Calculated properties

Q: What does r2SCAN meta-GGA give for Hg2SiSe4 (I-42m)?
A: The E_f is -0.36 eV atom⁻¹.